DFT results

MgMnB2O5 in P-1
functional: r²SCAN+U
vibrational free energy F_vib at T = 50 K: 101 meV/atom
vibrational free energy F_vib at T = 100 K: 100 meV/atom
vibrational free energy F_vib at T = 200 K: 94 meV/atom
vibrational free energy F_vib at T = 298 K: 82 meV/atom
vibrational free energy F_vib at T = 600 K: 15 meV/atom
vibrational free energy F_vib at T = 1000 K: -124 meV/atom

B2 NiAl in Pm-3m
functional: r²SCAN
vibrational free energy F_vib at T = 50 K: 44 meV/atom
vibrational free energy F_vib at T = 100 K: 42 meV/atom
vibrational free energy F_vib at T = 200 K: 30 meV/atom
vibrational free energy F_vib at T = 298 K: 9 meV/atom
vibrational free energy F_vib at T = 600 K: -98 meV/atom
vibrational free energy F_vib at T = 1000 K: -298 meV/atom

La4Cu6MnS10 in P-1
functional: r²SCAN
vibrational free energy F_vib at T = 50 K: 31 meV/atom
vibrational free energy F_vib at T = 100 K: 27 meV/atom
vibrational free energy F_vib at T = 200 K: 7 meV/atom
vibrational free energy F_vib at T = 298 K: -24 meV/atom
vibrational free energy F_vib at T = 600 K: -161 meV/atom
vibrational free energy F_vib at T = 1000 K: -401 meV/atom

silver hexafluorogermanate in P21/c
functional: r²SCAN
vibrational free energy F_vib at T = 50 K: 47 meV/atom
vibrational free energy F_vib at T = 100 K: 42 meV/atom
vibrational free energy F_vib at T = 200 K: 24 meV/atom
vibrational free energy F_vib at T = 298 K: -4 meV/atom
vibrational free energy F_vib at T = 600 K: -128 meV/atom
vibrational free energy F_vib at T = 1000 K: -349 meV/atom

scandium(III) formate in R-3c
functional: r²SCAN+rVV10
vibrational free energy F_vib at T = 50 K: 154 meV/atom
vibrational free energy F_vib at T = 100 K: 152 meV/atom
vibrational free energy F_vib at T = 200 K: 143 meV/atom
vibrational free energy F_vib at T = 298 K: 128 meV/atom
vibrational free energy F_vib at T = 600 K: 58 meV/atom
vibrational free energy F_vib at T = 1000 K: -78 meV/atom

beta-rubidium silanide
functional: r²SCAN
vibrational free energy F_vib at T = 50 K: 127 meV/atom
vibrational free energy F_vib at T = 100 K: 124 meV/atom
vibrational free energy F_vib at T = 200 K: 110 meV/atom
vibrational free energy F_vib at T = 298 K: 90 meV/atom
vibrational free energy F_vib at T = 600 K: 1 meV/atom
vibrational free energy F_vib at T = 1000 K: -163 meV/atom

lithium metasilicate in Cmc21
functional: r²SCAN
vibrational free energy F_vib at T = 50 K: 91 meV/atom
vibrational free energy F_vib at T = 100 K: 90 meV/atom
vibrational free energy F_vib at T = 200 K: 85 meV/atom
vibrational free energy F_vib at T = 298 K: 75 meV/atom
vibrational free energy F_vib at T = 600 K: 12 meV/atom
vibrational free energy F_vib at T = 1000 K: -124 meV/atom

barium hexafluoroarsenate in P1
functional: r²SCAN+rVV10
vibrational free energy F_vib at T = 50 K: 61 meV/atom
vibrational free energy F_vib at T = 100 K: 58 meV/atom
vibrational free energy F_vib at T = 200 K: 45 meV/atom
vibrational free energy F_vib at T = 298 K: 23 meV/atom
vibrational free energy F_vib at T = 600 K: -78 meV/atom
vibrational free energy F_vib at T = 1000 K: -269 meV/atom